First-principles data

According to DFT (r2SCAN), Ti5Te4 in I4/m (at 600 K) (remark: These force constants put the top of the spectrum at 262 cm⁻¹, where frozen waves give 276, so the fit is doubtful) has a lattice thermal conductivity of 1.4 W/(m K), an isotopically pure lattice thermal conductivity of 1.5 W/(m K), a lattice thermal conductivity in 100 nm grains of 1.2 W/(m K), a lattice thermal diffusivity of 0.82 mm²/s, an isochoric heat capacity of 1.76 MJ/(m³ K) and a heat capacity weighted anharmonic linewidth percent of frequency of 5.0.

At the DFT (r2SCAN) level, Pr₃Si₂S₈I in #15 shows a rms displacement along one axis at 0 K (Pr) of 0.038 Å, a rms displacement along one axis at 0 K (Si) of 0.048 Å, a rms displacement along one axis at 0 K (S) of 0.053 Å and a rms displacement along one axis at 0 K (I) of 0.048 Å.

According to r²SCAN + spin-orbit coupling, holes in SiPN₃ in #4 has a Seebeck coefficient at 300 K (doping 1e+18 per cm³) of 664 μV/K, a Seebeck coefficient at 300 K (doping 1e+19 per cm³) of 466 μV/K, a Seebeck coefficient at 300 K (doping 1e+20 per cm³) of 274 μV/K and a Seebeck coefficient at 300 K (doping 1e+21 per cm³) of 115 μV/K.

According to DFT (r2SCAN), MgCd₂O₃ in #9 (evaluated at temperature T = 300 K) has a lattice thermal conductivity of 8.0 W/(m K), an isotopically pure lattice thermal conductivity of 8.2 W/(m K), a lattice thermal conductivity in 100 nm grains of 4.6 W/(m K), a lattice thermal diffusivity of 3.5 mm²/s, an isochoric heat capacity of 2.30 MJ/(m³ K) and a heat capacity weighted anharmonic linewidth percent of frequency of 1.2.